Computed values

## amorphous InGaZnO4 (cooled at 3 K/ps), O atom (of a hydroxyl; neighbours Zn at 2.02 Å (which has 4 O), Ga at 2.16 Å (5 O), In at 2.32 Å (6 O); H at 0.991 Å; 0.99 Å from the defect) at interstitial H (charge +1; as a hydroxyl; nearest metals Zn at 2.4 Å, Zn at 2.5 Å, In at 2.6 Å, Ga at 2.9 Å and In at 3.0 Å)
HSE06 on r2SCAN geometries results
remark: such values missed their lab check; a learned potential made the glass; includes a lasting rearrangement of the glass
quadrupole coupling C_Q of ¹⁷O: -4.59 MHz
field-gradient asymmetry η: 0.73